First-principles data

With rSCAN, we obtain for TiCo6Ge6 (space group P6/mmm, No. 191) (remark: doubtful: it includes the strain energy of another functional's geometry) a heat of formation of -0.17 eV atom⁻¹. With revTPSS, we obtain for Janus SnSSe (remark: doubtful: it includes the strain energy of another functional's geometry) a heat of formation of -0.42 eV atom⁻¹. Calculations on GeHfO4 (space group P63mc, No. 186) with SCAN (remark: doubtful: it includes the strain energy of another functional's geometry) yield a heat of formation of -2.66 eV atom⁻¹. Calculations on MgGeO2 (space group P21/m, No. 11) with PBE yield a heat of formation of -1.75 eV atom⁻¹.